Calculated properties

Crystal & Symmetry & Case & Functional & Remark & Result \\
\hline
D03-ordered Fe3Co & - & dilute-limit Pt incorporation & DFT-r2SCAN & it replaces Co; with a chemical potential of -0.46 eV for the replaced atom & heat of solution with respect to the pure elemental solute -0.87 eV \\
Fe10Si (iron silicide) & #12 & (112)-oriented surface, top layer Fe10Si, then Fe10Si & DFT-r2SCAN & - & sphere-integrated magnetic moment of the topmost iron atoms 2.89 Bohr magnetons \\
Y2IrGe2 (yttrium iridium germanide) & #12 & (010)-oriented surface, top layer Y2IrGe2, then Y2IrGe2 & DFT-r2SCAN & - & vacuum work function 3.92 eV \\
triclinic BiNiO3(112) surface & - & top layer O, then O and 2 O, from the bulk band edges & DFT-HSE06 & - & E_vac − E_VBM 6.79 eV \\